Computed values

BLYP run on C2HfMo (R3m) finished: mean atomic volume = 11.9 Å³ per atom
rev-vdW-DF2 run on ScHf3C2S2 (P3m1) finished: theoretical band gap = 0.00 eV
PBEsol run on CdCl6Cs2Sn (Fm-3m) finished: harmonic mean of the directional hole effective masses = 0.556 m0, polycrystalline shear modulus in the Voigt-Reuss-Hill approximation = 12.31 GPa, Hill-averaged Young's modulus = 32.60 GPa, elastic stiffness c11 = 59.35 GPa, elastic stiffness c12 = 16.72 GPa
r2SCAN run on BeCu2SnTe4 (I-4) (remark: doubtful: the gap is so narrow that the bands may be inverted) finished: harmonic mean of the directional hole effective masses = 0.166 m0
PBEsol run on Ag3Al4Co (P4/mmm) finished: density of electronic states g(E) within roughly 0.2 eV on either side of the Fermi level = 0.374 states/eV per atom, spin polarization near the Fermi level = -12.87 %, highest spin moment of any atom = 0.547 μB
r2SCAN run on F2LaS2Sb (Pmn2_1) finished: mean atomic volume = 19.9 Å³ per atom
PBEsol run on Pd7Y (Fm-3m) finished: bulk elastic modulus = 171 GPa
LAK run on CuIn4 (Pm-3m) (remark: doubtful) finished: density of electronic states g(E) within roughly 0.2 eV on either side of the Fermi level = 0.378 states/eV per atom
GW (G0W0@HSE06) run on Ca2PF (Pmmn), +1% biaxial strain in the (001) plane finished: theoretical direct gap Eg,dir = 2.705 eV
r2SCAN+D3(BJ) run on C2N3Ta2Ti3 (P-6m2) finished: density of electronic states g(E) within roughly 0.2 eV on either side of the Fermi level = 0.423 states/eV per atom, spin polarization near the Fermi level = 14.06 %, highest spin moment of any atom = 0.593 μB
r2SCAN run on OSc3Sn (Pm-3m) finished: mean atomic volume = 17.5 Å³ per atom
B3LYP run on KSbTe2 (P4mm) finished: theoretical band gap = 1.00 eV